First-principles data

Within ωB97M-V//ωB97X-D3(BJ), the gas-phase dissociation GeHMe3⁺ → GeMe3⁺ + H (remark: not checked against measurements) is found to have a dissociation energy D_0 of 0.58 eV.